Simulation summary

bare amorphous InGaZnO4, Zr atom (bonded to 3 N and 5 C, and to O of the surface) of intact adsorbed ZrCp(NMe2)3, coverage 0.86 per nm²
functional: HSE06 ΔSCF on r²SCAN+rVV10 geometries
remark: not checked against measurements; one small patch, and a learned potential made the glass; at best metastable, as a reacted form is lower; less sure for a transition metal in a compound
core-level Zr 3d5/2 binding-energy shift (relative to Zr bonded to 3 N and 5 C in gaseous ZrCp(NMe2)3): 1.44 eV

amorphous SiO2 with 4.1 OH per nm², reaction [C4H9O3P]H* + Mo(NtBu)2(NMe2)2 → [C4H9O3P]Mo(NtBu)2(NMe2)* + HNMe2 (Mo(NtBu)2(NMe2)2 = bis(tert-butylimido)bis(dimethylamido)molybdenum) at a full inhibitor layer of butylphosphonic acid (bound by BuPO3H2 + OH* → PC4H10O3* + H2O; 3.4 per nm²), less one molecule per cell,, 1.45 nm² cell, gas at 10 Pa
functional: transition-state theory on ωB97M-V//r²SCAN+rVV10
remark: not checked against measurements; a lower path may exist; from a constrained structure, not a true saddle; one patch of a glass that a learned potential made; the slab has a lower form; the top may be a constrained point on the way into the layer; with estimated vibrations
Arrhenius activation energy at 250 °C, relative to the adsorbed state: 0.41 eV
common logarithm of the forward reaction rate coefficient (per second, from the adsorbed state) at 250 °C: 3.8
log10 of the fraction of impinging molecules that react at 250 °C: -5.3